First-principles data

derived from a search for surface states (r2SCAN) run on zinc-blende BePo finished: surface-to-bulk band gap ratio (semilocal DFT) = 83 %
DFT (r2SCAN) run on LiSc3Ru2 in P4/mmm finished: atomic volume = 18.8 Å3/atom
DFT (r2SCAN) run on Ba₃IrO₅ in Immm finished: modulus of elasticity in shear = 41 GPa, Young's modulus (Y) = 110 GPa
DFT (r2SCAN) run on Mn₃Co₂(011̄5) surface in R3̄m finished: work function Φ = 4.33 eV
DFT (r2SCAN) run on Y₂V₂O₇(111) surface in Fd3̄m, slab: large finished: ΔE_ads(OH) at the r²SCAN level = -0.37 eV, ΔE_ads(OOH) at the r²SCAN level = 2.97 eV, r²SCAN relative adsorption energy ΔΔE_ads(OH − OOH) = -3.335 eV
r2SCAN+rVV10 run on ferroelectric orthorhombic HfO₂(210) surface finished: E_surf = 1.85 J m⁻²
DFT (r2SCAN) run on beta-Cu2HgI4 in I-42m finished: magnetization M = 0.00 μ_B/atom
DFT (r2SCAN) run on SrAg5 in P6/mmm, (10-11) surface finished: E_surf = 0.87 J m⁻²
DFT (r2SCAN) run on BaMg₄Si₂ in P4₂/mnm, elements: metals finished: E_form of the lowest-energy stoichiometric antisite pair = 1.76 eV
DFT (r2SCAN) run on Ho₂PtGa₈ in P4/mmm (remark: 4f moments left out) finished: magnetization M = 0.00 μ_B/atom
DFT (r2SCAN) run on Zr₆PtBi₂(0001) surface in P6̄2m (remark: on the Zr3Pt side of (0001), with the saddle 0.95 eV below the gas) finished: energy barrier for dissociating gaseous H₂S on the surface (r²SCAN) = 0.00 eV
hybrid DFT (HSE06) run on AgNO3 in R3m finished: heat of formation = -0.23 eV/atom [measured: AgNO3 (Pbca): formation enthalpy -124.39 kJ/mol (298.15 K)]
r2SCAN+U run on Ca₄Fe₃CrO₁₀ in P2₁/c finished: magnetization M = 0.00 μ_B/atom
DFT (r2SCAN) run on W5Si3-type Cr₅Si₃(112) surface, NM calculation finished: E_surf = 2.64 J m⁻²
hybrid DFT (HSE06) run on Nb₃N₂ in R3̄c finished: calculated VBM–CBM gap = 0.00 eV
hybrid DFT (HSE06) run on NaLi₂Bi in Fm3̄m finished: calculated VBM–CBM gap = 0.85 eV